Crystal & Symmetry & System & Method & Result \\
\hline
Mn$_{2}$GeO$_{4}$ & Pbam & - & r2SCAN+U and HSE06 & frequency of the most intense IR-active phonon 332 cm-1; highest infrared intensity among the vibrational modes 1622 km/mol; total intensity of the IR-active modes 4799 km/mol; ω$_{LO}$,max 682 cm-1 \\
Cs$_{2}$AgNbS$_{4}$ & Fddd & at 300 kelvin & r2SCAN+rVV10 & frequency at which the normalised accumulated lattice thermal conductivity reaches 50% 25 cm-1; frequency at which the normalised accumulated lattice thermal conductivity reaches 90% 111 cm-1 \\